Formula; System; Functional; Remark; Result
chlorine-on-oxygen substitutional defect in InGaZnO4 (amorphous, 270 K/ps cooling); at an O site with original Zn–O bonds of 1.87 and 1.98 Å and In–O bonds of 2.08 and 2.22 Å; r2SCAN meta-GGA; "a learned potential made the glass; not checked against measurements; one site in one model; includes a lasting rearrangement of the glass"; "energy change on filling the oxygen vacancy from ½Cl2 (charge 0 before and +1 after, Fermi level at the conduction band edge, negative if favourable) -2.49 eV; energy change on filling the oxygen vacancy from ½Cl2 (charge +2 before and +1 after, Fermi level at the conduction band edge, negative if favourable) -2.66 eV"
O-site F in amorphous In-Zn mixed oxide ([In]:[Zn] = 5:1); oxygen site, original nearest neighbors: Zn 1.93 Å, In 2.10 Å, In 2.14 Å; HISS; "a learned potential made the glass; not checked against measurements; one site in one model"; "energy change on filling the oxygen vacancy from ½F2 (charge 0 before and +1 after, Fermi level at the conduction band edge, negative if favourable) -5.51 eV; energy change on filling the oxygen vacancy from ½F2 (charge +2 before and +1 after, Fermi level at the conduction band edge, negative if favourable) -4.62 eV"
N on O's site in amorphous In-Ga-Zn oxide (In:Ga:Zn = 3:1:2); at an O site originally bonded to Ga at 1.80 Å, In at 2.07 Å, In at 2.24 Å; HISS; "a learned potential made the glass; not checked against measurements, and a related check on crystals missed; one site in one model"; "energy change on filling the oxygen vacancy from ½N2 (charge 0 before and -1 after, Fermi level at the conduction band edge, negative if favourable) 0.44 eV; energy change on filling the oxygen vacancy from ½N2 (charge +2 before and -1 after, Fermi level at the conduction band edge, negative if favourable) 0.36 eV"
O-site F in amorphous In-Zn mixed oxide ([In]:[Zn] = 1:2); at the oxygen position bound to zinc at 1.92, 1.99 and 2.06 Å and to indium at 2.28 Å before defect formation; HISS; "a learned potential made the glass; not checked against measurements; one site in one model; includes a lasting rearrangement of the glass"; "energy change on filling the oxygen vacancy from ½F2 (charge 0 before and +1 after, Fermi level at the conduction band edge, negative if favourable) -4.71 eV; energy change on filling the oxygen vacancy from ½F2 (charge +2 before and +1 after, Fermi level at the conduction band edge, negative if favourable) -5.00 eV"
O-site Cl in amorphous Ga-Zn mixed oxide ([Ga]:[Zn] = 1:1); on a host O site, original nearest neighbours Ga (1.83 Å), Ga (1.88 Å) and Zn (1.99 Å); HISS; "a learned potential made the glass; not checked against measurements; one site in one model; includes a lasting rearrangement of the glass"; "energy change on filling the oxygen vacancy from ½Cl2 (charge 0 before and +1 after, Fermi level at the conduction band edge, negative if favourable) -1.53 eV; energy change on filling the oxygen vacancy from ½Cl2 (charge +2 before and +1 after, Fermi level at the conduction band edge, negative if favourable) -3.48 eV"
N on O's site in amorphous In-Ga-Zn oxide (In:Ga:Zn = 1:1:4); at an O site originally bonded to Ga at 1.84 Å, Zn at 1.99 Å, In at 2.18 Å, Zn at 2.25 Å; r2SCAN meta-GGA; "a learned potential made the glass; not checked against measurements, and a related check on crystals missed; one site in one model"; "energy change on filling the oxygen vacancy from ½N2 (charge 0 before and -1 after, Fermi level at the conduction band edge, negative if favourable) -0.03 eV; energy change on filling the oxygen vacancy from ½N2 (charge +2 before and -1 after, Fermi level at the conduction band edge, negative if favourable) -0.03 eV"
O-site F in amorphous In-Zn mixed oxide ([In]:[Zn] = 2:1); at the oxygen position bound to indium at 2.11, 2.14 and 2.16 Å and to zinc at 2.39 Å before defect formation; HISS; "a learned potential made the glass; not checked against measurements; one site in one model"; "energy change on filling the oxygen vacancy from ½F2 (charge 0 before and +1 after, Fermi level at the conduction band edge, negative if favourable) -5.78 eV; energy change on filling the oxygen vacancy from ½F2 (charge +2 before and +1 after, Fermi level at the conduction band edge, negative if favourable) -4.20 eV"
F on O's site in amorphous In-Ga-Zn oxide (In:Ga:Zn = 1:3:6); at an O site originally bonded to Zn at 1.93 Å, Zn at 1.98 Å, Zn at 2.00 Å, Zn at 2.11 Å; HISS; "a learned potential made the glass; not checked against measurements; one site in one model"; "energy change on filling the oxygen vacancy from ½F2 (charge 0 before and +1 after, Fermi level at the conduction band edge, negative if favourable) -4.33 eV; energy change on filling the oxygen vacancy from ½F2 (charge +2 before and +1 after, Fermi level at the conduction band edge, negative if favourable) -6.12 eV"
F on O's site in amorphous In-Ga oxide (In:Ga = 1:5); at an O site originally bonded to Ga at 1.80 Å, Ga at 1.85 Å, Ga at 1.95 Å; HSE06 (relaxed in HSE06); "a learned potential made the glass; not checked against measurements; one site in one model"; "energy change on filling the oxygen vacancy from ½F2 (charge 0 before and +1 after, Fermi level at the conduction band edge, negative if favourable) -3.58 eV; energy change on filling the oxygen vacancy from ½F2 (charge +2 before and +1 after, Fermi level at the conduction band edge, negative if favourable) -5.58 eV"
F_O in a-In2O3; per-site values, averaged; HISS; "a learned potential made the glass; not checked against measurements; the sites that gave a value needn't be typical"; "energy change on filling the oxygen vacancy from ½F2 (charge 0 before and +1 after, Fermi level at the conduction band edge, negative if favourable) -4.86 eV; energy change on filling the oxygen vacancy from ½F2 (charge +2 before and +1 after, Fermi level at the conduction band edge, negative if favourable) -4.66 eV"
O-site N in amorphous In-Zn mixed oxide ([In]:[Zn] = 1:5); on a fourfold-coordinated O site with Zn neighbors at 1.94, 1.96, 1.96 and 2.03 Å in the defect-free host; r2SCAN meta-GGA; "a learned potential made the glass; not checked against measurements, and a related check on crystals missed; one site in one model"; "energy change on filling the oxygen vacancy from ½N2 (charge 0 before and -1 after, Fermi level at the conduction band edge, negative if favourable) 0.57 eV; energy change on filling the oxygen vacancy from ½N2 (charge +2 before and -1 after, Fermi level at the conduction band edge, negative if favourable) 0.74 eV"
F on O's site in amorphous In-Ga-Zn oxide (In:Ga:Zn = 1:1:2); at an O site originally bonded to Ga at 1.92 Å, Zn at 1.94 Å, Zn at 2.03 Å, In at 2.20 Å; HSE06 hybrid DFT; "a learned potential made the glass; not checked against measurements; one site in one model"; "energy change on filling the oxygen vacancy from ½F2 (charge 0 before and +1 after, Fermi level at the conduction band edge, negative if favourable) -4.45 eV; energy change on filling the oxygen vacancy from ½F2 (charge +2 before and +1 after, Fermi level at the conduction band edge, negative if favourable) -4.44 eV"
nitrogen-on-oxygen substitutional defect in amorphous indium-gallium-zinc oxide (In:Ga:Zn molar ratio of 2:1:1); per-site values, averaged; HSE06 hybrid DFT; "a learned potential made the glass; not checked against measurements, and a related check on crystals missed"; "energy change on filling the oxygen vacancy from ½N2 (charge 0 before and -1 after, Fermi level at the conduction band edge, negative if favourable) 0.48 eV; energy change on filling the oxygen vacancy from ½N2 (charge +2 before and -1 after, Fermi level at the conduction band edge, negative if favourable) 0.39 eV"
O-site Cl in amorphous In-Ga mixed oxide ([In]:[Ga] = 1:1); per-site values, averaged; HISS; "a learned potential made the glass; not checked against measurements"; energy change on filling the oxygen vacancy from ½Cl2 (charge +2 before and +1 after, Fermi level at the conduction band edge, negative if favourable) -2.49 eV
O-site N in amorphous Ga-Zn mixed oxide ([Ga]:[Zn] = 1:2); oxygen site, original nearest neighbors: Ga 1.82 Å, Zn 1.92 Å, Zn 1.99 Å; HISS; "a learned potential made the glass; not checked against measurements, and a related check on crystals missed; one site in one model"; "energy change on filling the oxygen vacancy from ½N2 (charge 0 before and -1 after, Fermi level at the conduction band edge, negative if favourable) -0.63 eV; energy change on filling the oxygen vacancy from ½N2 (charge +2 before and -1 after, Fermi level at the conduction band edge, negative if favourable) -2.57 eV"
nitrogen-on-oxygen substitutional defect in amorphous indium-gallium-zinc oxide (In:Ga:Zn molar ratio of 1:4:1); at an O site with original Ga–O bond lengths of 1.83, 1.87 and 1.97 Å; DD-PBE0; "a learned potential made the glass; not checked against measurements, and a related check on crystals missed; one site in one model"; "energy change on filling the oxygen vacancy from ½N2 (charge 0 before and -1 after, Fermi level at the conduction band edge, negative if favourable) -1.25 eV; energy change on filling the oxygen vacancy from ½N2 (charge +2 before and -1 after, Fermi level at the conduction band edge, negative if favourable) -2.85 eV"
nitrogen-on-oxygen substitutional defect in amorphous indium-gallium-zinc oxide (In:Ga:Zn molar ratio of 10:1:1); O site originally coordinated by Zn (2.03 Å) and three In (2.13, 2.16 and 2.37 Å); HSE06 (relaxed in HSE06); "a learned potential made the glass; not checked against measurements, and a related check on crystals missed; one site in one model"; "energy change on filling the oxygen vacancy from ½N2 (charge 0 before and -1 after, Fermi level at the conduction band edge, negative if favourable) 0.92 eV; energy change on filling the oxygen vacancy from ½N2 (charge +2 before and -1 after, Fermi level at the conduction band edge, negative if favourable) 1.38 eV"
N_O in a-Ga2O3; at an O site with original Ga–O bond lengths of 1.85, 1.85 and 1.96 Å; HISS; "a learned potential made the glass; not checked against measurements, and a related check on crystals missed; one site in one model"; "energy change on filling the oxygen vacancy from ½N2 (charge 0 before and -1 after, Fermi level at the conduction band edge, negative if favourable) -0.39 eV; energy change on filling the oxygen vacancy from ½N2 (charge +2 before and -1 after, Fermi level at the conduction band edge, negative if favourable) -2.57 eV"
O-site N in amorphous In-Ga mixed oxide ([In]:[Ga] = 3:1); O site originally coordinated by Ga (1.85 Å) and three In (2.17, 2.31 and 2.32 Å); DD-PBE0; "a learned potential made the glass; not checked against measurements, and a related check on crystals missed; one site in one model"; "energy change on filling the oxygen vacancy from ½N2 (charge 0 before and -1 after, Fermi level at the conduction band edge, negative if favourable) -0.14 eV; energy change on filling the oxygen vacancy from ½N2 (charge +2 before and -1 after, Fermi level at the conduction band edge, negative if favourable) -0.81 eV"
chlorine-on-oxygen substitutional defect in amorphous indium-gallium-zinc oxide (In:Ga:Zn molar ratio of 2:1:2); at an O site with original Zn–O bonds of 2.03 and 2.08 Å and In–O bonds of 2.11 and 2.25 Å; DD-PBE0; "a learned potential made the glass; not checked against measurements; one site in one model; includes a lasting rearrangement of the glass"; "energy change on filling the oxygen vacancy from ½Cl2 (charge 0 before and +1 after, Fermi level at the conduction band edge, negative if favourable) -2.56 eV; energy change on filling the oxygen vacancy from ½Cl2 (charge +2 before and +1 after, Fermi level at the conduction band edge, negative if favourable) -2.57 eV"
nitrogen-on-oxygen substitutional defect in amorphous indium-gallium-zinc oxide (In:Ga:Zn molar ratio of 3:2:1); first coordination shell of the O site before defect formation: Ga 1.87 Å, Zn 2.04 Å, Zn 2.09 Å, In 2.10 Å; r2SCAN meta-GGA; "a learned potential made the glass; not checked against measurements, and a related check on crystals missed; one site in one model"; "energy change on filling the oxygen vacancy from ½N2 (charge 0 before and -1 after, Fermi level at the conduction band edge, negative if favourable) 0.15 eV; energy change on filling the oxygen vacancy from ½N2 (charge +2 before and -1 after, Fermi level at the conduction band edge, negative if favourable) 0.56 eV"
N on O's site in amorphous In-Zn oxide (In:Zn = 1:1); at an O site originally bonded to Zn at 1.93 Å, In at 2.11 Å, In at 2.13 Å, In at 2.62 Å; HISS; "a learned potential made the glass; not checked against measurements, and a related check on crystals missed; one site in one model"; "energy change on filling the oxygen vacancy from ½N2 (charge 0 before and -1 after, Fermi level at the conduction band edge, negative if favourable) 0.17 eV; energy change on filling the oxygen vacancy from ½N2 (charge +2 before and -1 after, Fermi level at the conduction band edge, negative if favourable) -0.45 eV"
fluorine-on-oxygen substitutional defect in amorphous indium-gallium-zinc oxide (In:Ga:Zn molar ratio of 1:3:2); oxygen site, original nearest neighbors: Ga 1.85 Å, In 2.09 Å, In 2.09 Å; HSE06 hybrid DFT; "a learned potential made the glass; not checked against measurements; one site in one model"; "energy change on filling the oxygen vacancy from ½F2 (charge 0 before and +1 after, Fermi level at the conduction band edge, negative if favourable) -3.87 eV; energy change on filling the oxygen vacancy from ½F2 (charge +2 before and +1 after, Fermi level at the conduction band edge, negative if favourable) -4.08 eV"
O-site F in amorphous In-Ga mixed oxide ([In]:[Ga] = 1:2); per-site values, averaged; r2SCAN meta-GGA; "a learned potential made the glass; not checked against measurements"; "energy change on filling the oxygen vacancy from ½F2 (charge 0 before and +1 after, Fermi level at the conduction band edge, negative if favourable) -4.60 eV; energy change on filling the oxygen vacancy from ½F2 (charge +2 before and +1 after, Fermi level at the conduction band edge, negative if favourable) -4.59 eV"
chlorine-on-oxygen substitutional defect in amorphous indium-gallium-zinc oxide (In:Ga:Zn molar ratio of 3:1:1); oxygen site, original nearest neighbors: Ga 1.83 Å, In 2.07 Å, In 2.20 Å; r2SCAN meta-GGA; "a learned potential made the glass; not checked against measurements; one site in one model"; "energy change on filling the oxygen vacancy from ½Cl2 (charge 0 before and +1 after, Fermi level at the conduction band edge, negative if favourable) -1.72 eV; energy change on filling the oxygen vacancy from ½Cl2 (charge +2 before and +1 after, Fermi level at the conduction band edge, negative if favourable) -1.46 eV"
fluorine-on-oxygen substitutional defect in amorphous indium-gallium-zinc oxide (In:Ga:Zn molar ratio of 5:1:6); O site originally coordinated by Ga (1.90 Å), two Zn (1.97 and 2.12 Å) and In (2.11 Å); HISS; "a learned potential made the glass; not checked against measurements; one site in one model"; "energy change on filling the oxygen vacancy from ½F2 (charge 0 before and +1 after, Fermi level at the conduction band edge, negative if favourable) -4.94 eV; energy change on filling the oxygen vacancy from ½F2 (charge +2 before and +1 after, Fermi level at the conduction band edge, negative if favourable) -4.88 eV"